r²SCAN+rVV10 predicts that Si-doped polar orthorhombic Hf0.5Zr0.5O2 (Pca2₁) with Si on 3.12% of cation sites (cell relaxed to zero stress, single Zr16Hf15SiO64 SQS, all units switched together via the tetragonal structure) has a mean anion displacement relative to the cations of 0.534 Å and an average dynamical charge per anion along the switching path of -1.95 e.
r²SCAN+rVV10 gives Lu- and Nb-codoped o-ZrO2 (Pca2₁), Lu at 3.12% and Nb at 3.12% of the cation sublattice (zero stress, single Zr30LuNbO64 SQS cell, homogeneous polarization switching with polar and spacer layers interchanged) a mean anion displacement relative to the cations of 0.574 Å and an average dynamical charge per anion along the switching path of -1.97 e.
r²SCAN+rVV10 predicts that Lu- and Ta-codoped o-HfO2 (Pca2₁), Lu at 12.5% and Ta at 12.5% of the cation sublattice (0 GPa, one Hf24Lu4Ta4O64 quasirandom supercell, spatially uniform +P to −P switching, cross-plane oxygen motion through Pbcm) has a mean anion displacement relative to the cations of 0.691 Å and an average dynamical charge per anion along the switching path of -2.03 e.
r²SCAN+rVV10 predicts that polar orthorhombic (Pca21) HfO2 with Te on 6.25% of the cation sites (stress-free, one quasi-random Hf30Te2O64 cell, uniform polarization reversal with the polar and spacer layers swapping roles) has a mean anion displacement relative to the cations of 0.553 Å and an average dynamical charge per anion along the switching path of -1.87 e.
r²SCAN+rVV10 predicts that polar orthorhombic (Pca21) Hf0.5Zr0.5O2 with Lu on 6.25% of the cation sites and compensating vacancies on 1.56% of the O sites (stress-free, one quasi-random Hf15Zr15Lu2O63 cell, uniform polarization reversal through the tetragonal structure) has a mean anion displacement relative to the cations of 0.539 Å and an average dynamical charge per anion along the switching path of -1.96 e.
r²SCAN+rVV10 gives Sr-doped polar orthorhombic ZrO2 (Pca2₁) with Sr on 3.12% of cation sites and charge-compensating vacancies on 1.56% of O sites ((001)-oriented film at -1% epitaxial strain, biaxial, one Zr31SrO63 special quasirandom structure, uniform switching in which polar layers become spacers and vice versa) a mean anion displacement relative to the cations of 0.553 Å and an average dynamical charge per anion along the switching path of -2.01 e.
r²SCAN+rVV10 gives polar orthorhombic (Pca21) Hf0.5Zr0.5O2 ((001) film at 0% biaxial strain, one quasi-random Hf16Zr16O64 cell, uniform polarization reversal with the polar and spacer layers swapping roles) a mean anion displacement relative to the cations of 0.574 Å and an average dynamical charge per anion along the switching path of -1.96 e.
r²SCAN+rVV10 gives polar orthorhombic (Pca21) HfO2 with Dy on 6.25% of the cation sites and compensating vacancies on 1.56% of the O sites (stress-free, one quasi-random Hf30Dy2O63 cell, uniform polarization reversal through the tetragonal structure) (remark: the tetragonal structure is distorted) a mean anion displacement relative to the cations of 0.536 Å and an average dynamical charge per anion along the switching path of -1.95 e.
r²SCAN+rVV10 predicts that In-doped wurtzite AlN with In on 4.17% of cation sites (σ = 0, Al46In2N48 SQS (one configuration), homogeneous P reversal, wurtzite → h-BN-like → inverted wurtzite) has a mean anion displacement relative to the cations of 1.189 Å and an average dynamical charge per anion along the switching path of -2.97 e.
r²SCAN+rVV10 predicts that Ca-doped wurtzite ZnO with Ca on 33.3% of cation sites (σ = 0, Zn32Ca16O48 SQS (one configuration), homogeneous P reversal, wurtzite → h-BN-like → inverted wurtzite) has a mean anion displacement relative to the cations of 1.027 Å and an average dynamical charge per anion along the switching path of -2.05 e.
r²SCAN+rVV10 predicts that Sc- and Ta-codoped o-ZrO2 (Pca2₁), Sc at 12.5% and Ta at 12.5% of the cation sublattice (0 GPa, one Zr24Sc4Ta4O64 quasirandom supercell, spatially uniform +P to −P switching, cross-plane oxygen motion through Pbcm) has a mean anion displacement relative to the cations of 0.694 Å and an average dynamical charge per anion along the switching path of -2.02 e.
r²SCAN+rVV10 gives polar orthorhombic Hf0.5Zr0.5O2 (S.G. 29, Pca21), 3.12% O site vacancies, uncompensated (0 GPa, one Hf16Zr16O62 quasirandom supercell, spatially uniform +P to −P switching, cross-plane oxygen motion through Pbcm) a mean anion displacement relative to the cations of 0.693 Å and an average dynamical charge per anion along the switching path of -2.03 e.